Computed values

HSE06 gives Sn at the Zr position (Sn$_\text{Zr}$) in monoclinic zirconia a transition level above valence band (0/-2) of 4.36 eV and a transition level below conduction band (0/-2) of 0.89 eV.
HSE06 predicts that In at the Zn position (In$_\text{Zn}$) in Rb$_{2}$ZnH$_{4}$ (space group Pnma, orthorhombic) (remark: further charges may be stable) has a transition level above valence band (+1/-1) of 3.88 eV and a transition level below conduction band (+1/-1) of 1.31 eV.
r2SCAN predicts that Sc at the Al position adjacent to Y at the Al position (Sc$_\text{Al}$–Y$_\text{Al}$) in wurtzite aluminum nitride has a transition level above valence band (+1/0) of -0.26 eV and a transition level above valence band (0/-1) of 4.79 eV.
HSE06 gives a N-on-S antisite defect (N$_\text{S}$) in calcium thiocyanate (space group C2/c, monoclinic) a transition level above valence band (+1/0) of 0.83 eV, a transition level below conduction band (+1/0) of 3.76 eV, a transition level above valence band (0/-1) of 1.42 eV and a transition level below conduction band (0/-1) of 3.18 eV.
r2SCAN with HSE06 band edges predicts that a Ta-on-Y antisite defect (Ta$_\text{Y}$) in double perovskite strontium yttrium tantalate (remark: further charges may be stable) has a transition level above valence band (+2/+1) of 4.50 eV and a transition level below conduction band (+2/+1) of 0.98 eV.
r2SCAN+rVV10 with HSE06 band edges gives a Cd monovacancy (V$_\text{Cd}$) in stannite Ag$_{2}$CdSnS$_{4}$ (remark: further charges may be stable) a transition level above valence band (0/-2) of 0.54 eV and a transition level below conduction band (0/-2) of 0.78 eV.
r2SCAN with HSE06 band edges predicts that the point defect Ba_K in KP3Zn4 (space group R-3m, No. 166) (remark: further charges may be stable) has a transition level above valence band (+1/0) of 1.19 eV and a transition level below conduction band (+1/0) of 0.01 eV.
r2SCAN+rVV10 with HSE06 band edges gives a Te monovacancy (V$_\text{Te}$) in ordered ZnTe$_{0.25}$Se$_{0.75}$ (space group P$\bar{4}$3m, cubic) (remark: further charges may be stable) a transition level above valence band (+2/0) of 1.00 eV, a transition level below conduction band (+2/0) of 1.13 eV, a transition level above valence band (0/-2) of 1.90 eV and a transition level below conduction band (0/-2) of 0.23 eV.
r2SCAN predicts that Li on Ga's site next to P on N's site in wurtzite GaN (space group P63mc) (remark: Li_Ga–P_N can rearrange into a lower defect) has a transition level above valence band (-1/-2) of 1.51 eV.
HSE06 predicts that Si at the Al position (Si$_\text{Al}$) in CuAlTeSe (space group Cc, monoclinic) (remark: further charges may be stable) has a transition level above valence band (+1/-1) of 1.45 eV and a transition level below conduction band (+1/-1) of 0.71 eV.
DD-RSH-CAM gives interstitial H in MgCdTe2 (space group P3m1) a transition level above valence band (+1/-1) of 1.48 eV and a transition level below conduction band (+1/-1) of 1.31 eV.
HSE06 predicts that La at the Bi position (La$_\text{Bi}$) in rhombohedral bismuth triiodide (space group R$\bar{3}$, rhombohedral) (remark: further charges may be stable) has a transition level above valence band (0/-2) of 2.84 eV and a transition level below conduction band (0/-2) of 0.24 eV.
r2SCAN with HSE06 band edges predicts that Cu vacancy in CuSi2P3 (space group Cc) has a transition level above valence band (0/-1) of 0.05 eV and a transition level below conduction band (0/-1) of 0.93 eV.
r2SCAN with HSE06 band edges predicts that Sb on Ge's site in CaGeSiO5 (space group C2/c) has a transition level above valence band (+1/-1) of 4.52 eV and a transition level below conduction band (+1/-1) of 1.21 eV.
r2SCAN with HSE06 band edges predicts that interstitial Mo (Mo$_\text{i}$) in orthorhombic lutetium molybdate has a transition level above valence band (0/-1) of 5.40 eV and a transition level below conduction band (0/-1) of 0.08 eV.
HSE06 gives Mg at the Ga position adjacent to Si at the Ga position (Mg$_\text{Ga}$–Si$_\text{Ga}$) in beta-gallium oxide (space group C2/m, monoclinic) a transition level above valence band (+1/0) of 0.48 eV and a transition level below conduction band (+1/0) of 3.71 eV.